Q: What does DFT-r2SCAN give for rhombohedral Ca$_2$Mg$_{17}$ (space group R$\bar{3}$m)?
A: The rigidity modulus is 24.4 GPa, the Young's modulus E is 59.4 GPa, the Poisson's ratio is 0.22, the calculated density is 1.73 g cm⁻³, the B is 35.3 GPa and the universal anisotropy index (5G_V/G$_R$ + K$_V$/K$_R$ − 6) is 0.07.

Q: What does r2SCAN+rVV10 give for monoclinic AsSe$_2$ (space group C2/m)?
A: The ⟨V$_{Bader}$⟩(As) is 18.9 Å³ and the ⟨V$_{Bader}$⟩(Se) is 28.9 Å³.

Task: estimate the r2SCAN+U result for tetragonal MnRh$_2$O$_6$ (space group P4$_2$/mnm).
Answer: interband part of Im ε(ω) at a photon energy of 0.5 eV 24, interband part of Im ε(ω) at a photon energy of 0.75 eV 17, interband part of Im ε(ω) at a photon energy of 1 eV 12, interband part of Im ε(ω) at a photon energy of 1.25 eV 7.5, interband part of Im ε(ω) at a photon energy of 1.5 eV 6.6 and interband part of Im ε(ω) at a photon energy of 2 eV 9.3

Task: estimate the r2SCAN shifted to the HSE06 gap result for Ca(O2)Br (space group C2/m).
Answer: long-wavelength index of refraction 2.03, ε$_{inf}$ 4.10, optical birefringence (λ → ∞) 0.679, birefringence Δn at 589 nm 0.112, direct absorption onset at α = 1 μm⁻¹ 1.97 eV and calculated absorption onset relative to the band gap 0.06 eV